According to harmonic transition-state theory on r²SCAN+rVV10//rev-vdW-DF2, the reaction Ti(N(CH3)2)3(Cp)* → Ti(N(CH3)2)2(Cp)* + N(CH3)2* on Si-terminated C54-TiSi2(111) precovered with 4.4 I per nm² (1.82 nm² cell) (remark: the same calculation in rev-vdW-DF2 missed its lab check on clean surfaces' barriers; the layer rearranges into a higher form than its reference, and a lower one may exist; may be too fast, as any rise to the separated fragments isn't counted) has a log10 of the forward rate coefficient in s⁻¹ at 200 °C of 0.0, a log10 of the forward rate coefficient in s⁻¹ at 300 °C of 2.0, a log10 of the forward rate coefficient in s⁻¹ at 400 °C of 3.4 and a log10 of the reactive uptake coefficient at 300 °C, excluding site blocking by the layer of -11.3. At the optB88-vdW//rev-vdW-DF2 level, Si3H8* → SiH3SiHSiH3* + H* on Nb-precovered, Si-terminated NbSi2(10-12) (16.9 Nb/nm²) (cell cross-section 1.53 nm^2) (remark: the same calculation in rev-vdW-DF2 missed its lab check on clean surfaces' barriers; the surface itself rearranges; the layer rearranges into a lower form than its reference; the layer is metastable; only an estimate, as no saddle converged; a reactant or product has no intact minimum) shows an energy of the activated complex relative to the reactant in the gas phase of -2.39 eV and a ΔETS relative to the clean surface (gas-phase reference for both) of -1.49 eV. According to r2SCAN, Rh replacing Ta (RhTa) in hexagonal TaN [P-62m] (energetically preferred site among the inequivalent ones) has a Bader charge on Rh of -0.12 e, a magnetic moment on the Rh atom of 0 Bohr magnetons, a defect relaxation volume of -0.1 Å3, a closest Rh-N contact of 2.13 Å and a closest Rh-Ta contact of 2.41 Å. According to PBE0-D3(BJ)//ωB97X-D3(BJ) (ωB97X-V for some structures), an intermediate of the gas-phase ligand exchange MoO2(acac)2 + SiH3N(CH3)2 → MoO2(N(CH3)2)(acac) + SiH3OC(CH3)(CHC(CH3)(O)) (singlet, with both the old and the new bonds; acac: acetylacetonate) (remark: not checked against measurements) has a H(298 K) − ΣH(free reactants, 298 K) of -5.4 kJ/mol.